Computed values

* CoAuZn2 (P4/mmm, No. 123): r2SCAN nearest neighbours (Co–Zn) 2.51 Å, nearest neighbours (Au–Zn) 2.73 Å